formula & symmetry & theory & result \\
\hline
ZnIr$_3$Sr$_2$Si$_4$ & P-4m2 & r2SCAN & elastic constant (C11) 170 GPa; elastic constant (C12) 106 GPa; elastic constant (C13) 108 GPa; elastic constant (C33) 185 GPa; elastic constant (C44) 64.7 GPa; elastic constant (C66) 24.8 GPa \\
CrAl$_2$S$_4$ & I-4 & r2SCAN & elastic constant (C16) -3.9 GPa \\
Ag$_2$SeO$_3$ & P2$_1$/c & r2SCAN & elastic constant (C44) 13.2 GPa; elastic constant (C55) 5.8 GPa; elastic constant (C66) 9.8 GPa; elastic constant (C15) 2.0 GPa; elastic constant (C25) -0.7 GPa; elastic constant (C35) 0.6 GPa \\
Ta2PtSe7 & C2/m & r2SCAN+rVV10 & elastic constant (C46) -8.1 GPa \\
MnGdGe$_2$O$_7$ & Cmme & r2SCAN+U & elastic constant (C11) 188 GPa; elastic constant (C12) 99.5 GPa; elastic constant (C13) 101 GPa; elastic constant (C22) 269 GPa; elastic constant (C23) 130 GPa; elastic constant (C33) 266 GPa \\
Ba$_2$AgB$_2$O$_6$ & C2/m & r2SCAN & elastic constant (C44) 30.1 GPa; elastic constant (C55) 23.8 GPa; elastic constant (C66) 15.5 GPa; elastic constant (C15) 5.0 GPa; elastic constant (C25) 2.1 GPa; elastic constant (C35) 6.2 GPa \\
Y$_3$La & P6$_3$/mmc & r2SCAN & elastic constant (C11) 67.8 GPa; elastic constant (C12) 24.9 GPa; elastic constant (C13) 15.0 GPa; elastic constant (C33) 76.6 GPa; elastic constant (C44) 22.0 GPa \\
ZnY$_2$Si & P2$_1$/m & r2SCAN & elastic constant (C44) 70.7 GPa; elastic constant (C55) 39.9 GPa; elastic constant (C66) 55.3 GPa; elastic constant (C15) -0.3 GPa; elastic constant (C25) 4.2 GPa; elastic constant (C35) -11.6 GPa \\
OsDyB$_4$ & Pbam & r2SCAN & elastic constant (C44) 175 GPa; elastic constant (C55) 188 GPa; elastic constant (C66) 231 GPa \\
Zn$_3$Pd$_2$Mg$_2$ & C2/m & r2SCAN & elastic constant (C11) 140 GPa; elastic constant (C12) 86.6 GPa; elastic constant (C13) 58.9 GPa; elastic constant (C22) 129 GPa; elastic constant (C23) 99.7 GPa; elastic constant (C33) 153 GPa \\
ZrTaW & Imma & r2SCAN & elastic constant (C11) 294 GPa; elastic constant (C12) 132 GPa; elastic constant (C13) 164 GPa; elastic constant (C22) 251 GPa; elastic constant (C23) 152 GPa; elastic constant (C33) 261 GPa \\
Rb2GeB4O9 & P21 & r2SCAN & elastic constant (C11) 68.0 GPa; elastic constant (C12) 35.0 GPa; elastic constant (C13) 14.1 GPa; elastic constant (C22) 61.5 GPa; elastic constant (C23) 38.6 GPa; elastic constant (C33) 61.6 GPa \\
Ti$_2$MnO$_4$ & I4$_1$/a & r2SCAN+U & elastic constant (C11) 271 GPa; elastic constant (C12) 104 GPa; elastic constant (C13) 128 GPa; elastic constant (C33) 209 GPa; elastic constant (C44) 43.6 GPa; elastic constant (C66) 40.1 GPa \\
KFe$_4$HC$_{13}$O$_{13}$ & Cc & r2SCAN+rVV10 & elastic constant (C46) 1.1 GPa \\
GaAg$_2$BO$_4$ & I-4 & r2SCAN & elastic constant (C16) -2.9 GPa \\
La2PdInO6 & P21/c & r2SCAN & elastic constant (C46) 1.4 GPa \\
PtRu$_4$Sc$_5$ & P4/mmm & r2SCAN & elastic constant (C11) 257 GPa; elastic constant (C12) 101 GPa; elastic constant (C13) 98.4 GPa; elastic constant (C33) 264 GPa; elastic constant (C44) 48.3 GPa; elastic constant (C66) 52.9 GPa \\
Sn$_2$P$_2$O$_7$ & P-1 & r2SCAN+rVV10 & elastic constant (C24) -3.1 GPa; elastic constant (C25) -1.5 GPa; elastic constant (C26) -1.4 GPa; elastic constant (C34) -1.0 GPa; elastic constant (C35) 15.1 GPa; elastic constant (C36) -1.7 GPa \\
CsAs$_4$F$_{13}$ & I-4 & r2SCAN & elastic constant (C11) 21.5 GPa; elastic constant (C12) 9.8 GPa; elastic constant (C13) 12.8 GPa; elastic constant (C33) 30.8 GPa; elastic constant (C44) 8.5 GPa; elastic constant (C66) 5.6 GPa \\
PtIr$_3$Ca$_2$Si$_4$ & P-4m2 & r2SCAN & elastic constant (C11) 195 GPa; elastic constant (C12) 149 GPa; elastic constant (C13) 134 GPa; elastic constant (C33) 226 GPa; elastic constant (C44) 61.1 GPa; elastic constant (C66) 69.3 GPa \\
Rb2AgVSe4 & Fddd & r2SCAN+rVV10 & elastic constant (C11) 58.1 GPa; elastic constant (C12) 15.5 GPa; elastic constant (C13) 9.4 GPa; elastic constant (C22) 27.2 GPa; elastic constant (C23) 11.3 GPa; elastic constant (C33) 30.5 GPa \\
Ni$_2$ThSi$_2$ & I4/mmm & r2SCAN & elastic constant (C11) 274 GPa; elastic constant (C12) 99.4 GPa; elastic constant (C13) 112 GPa; elastic constant (C33) 243 GPa; elastic constant (C44) 89.3 GPa; elastic constant (C66) 77.5 GPa \\
PdSO$_4$ & P4$_2$/m & r2SCAN & elastic constant (C11) 52.6 GPa; elastic constant (C12) -2.0 GPa; elastic constant (C13) 29.8 GPa; elastic constant (C33) 161 GPa; elastic constant (C44) 10.2 GPa; elastic constant (C66) 9.7 GPa \\
Ga$_4$SrBaO$_8$ & Imm2 & r2SCAN & elastic constant (C44) 41.7 GPa; elastic constant (C55) 36.6 GPa; elastic constant (C66) 42.7 GPa \\